DFT results

Compound; Symmetry; Theory; Mass density [g/cm^3]; Decomposition energy (negative if stable) [meV per atom]; Cohesive energy [eV/atom]; Total density of states (TDOS) at EF [per eV per atom]
B2 ScZn; Pm-3m; r2SCAN meta-GGA; 4.96; -56; 3.15; 0.75